First-principles data

1. CaLa2ZnTi2O9 (space group P2_1/c, #14), gap: HSE06, wavelength: 589, thickness: 500: r2SCAN with independent particles and HSE06's gap spread of the onset of absorption between polarisations 0.03 eV, absorption coefficient at 589 nm 0.00 per μm, limiting solar efficiency of a film 500 nm thick 0.0 %, electronic permittivity by independent particles 4.65, Abbe number 28.7
2. Y3Zr9Pt9Au3Sb16 (space group R3, #146): r2SCAN with independent particles and HSE06's gap spread of the onset of absorption between polarisations 0.01 eV, electronic permittivity by independent particles 24.04, limiting solar efficiency of a film 30 nm thick 19.8 %, absorption coefficient at 589 nm 68.65 per μm